First-principles data

When AlGa2N3 [Cmc21] is calculated with r²SCAN with the gap of HSE06, with independent particles, the largest principal refractive index at 532 nm is 2.22.
We ran r²SCAN with the gap of HSE06, with independent particles on spinel In2ZnO4 [Fd-3m] and found that its largest principal refractive index at 532 nm is 2.04.
When WZn3N4 [Pmn21] is calculated with r²SCAN with the gap of HSE06, with independent particles, the largest principal refractive index at 532 nm is 2.65.
We ran r²SCAN with the gap of HSE06, with independent particles on Mg2Ge3O8 [P4332] and found that its largest principal refractive index at 532 nm is 1.79.